Computed values

We ran DFT (PBEsol) on the (11-20) surface of HfSiC2 (space group R3m) (6.6 Å film) and found that its surface energy is 1.72 J/m2.
We ran DFT (PBE) on the (11-20) surface of InGa2As3 (space group P3m1) (4.2 Å film) and found that its surface energy is 0.39 J/m2.